Ti4GeN3 (space group P63/mmc, No. 194), (10-10)-oriented surface
functional: r²SCAN
E_surf: 1.76 J m⁻²

Ba3Sn4Ge2 (space group Pnma, No. 62), (0 0 1)-oriented surface
functional: r²SCAN
E_surf: 0.40 J m⁻²

ScMgPS (space group Pnma, No. 62), (1 0 0)-oriented surface
functional: r2SCAN+rVV10
E_surf: 1.06 J m⁻²

NiTi6N7 (space group P21/m, No. 11), (0 0 1)-oriented surface
functional: r²SCAN
E_surf: 1.16 J m⁻²